Simulation summary

compound & space group & functional & mean distance from Cd to its 8 nearest neighbours [Å] \\
\hline
Cd4 Sc6 Si1 Zn1 & Amm2, orthorhombic & r2SCAN meta-GGA & 3.003 \\